{"compound": "Bi2 Na1 O11 Sb3", "space_group": "Pn-3, no. 201", "method": "hybrid DFT (HSE06)", "calculated band-gap energy [eV]": 4.2}
{"compound": "Cl9 K3 Mg2 Pu1", "space_group": "C2/m, no. 12", "method": "r2SCAN+rVV10", "calculated band-gap energy [eV]": 0.1}
{"compound": "Au1 Na1 O4 Pt1", "space_group": "Imma, no. 74", "method": "hybrid DFT (HSE06)", "calculated band-gap energy [eV]": 0.8}
{"compound": "Al1 Ga2 Sb3", "space_group": "I-4m2, no. 119", "method": "hybrid DFT (HSE06)", "calculated band-gap energy [eV]": 1.2}